Computed values

## Cs2Na2BaSb2 (R-3m), element: Ba
r2SCAN+rVV10, harmonic results
1D u_rms(Ba) at 298 K (r2SCAN+rVV10): 0.154 Å